DFT results

fcc Cu Σ3(111)[1-10] symmetric tilt GB (coherent twin) with Si solute, substituting for Cu, 6.02 solute atoms per nm² by LAK + Landauer transport (remark: the same calculation in r2SCAN missed its lab check on pure metals' clean boundaries; the solute hardly binds there; the solute's site lies off the boundary plane; may not be converged) → RA_doped − RA_clean 0.203 fΩ m², Sharvin-corrected specific resistance 0.228 fΩ m², mean probability of electron backscattering at the interface 20.3 %, areal Landauer conductance 0.8883 ×10¹⁵ S/m²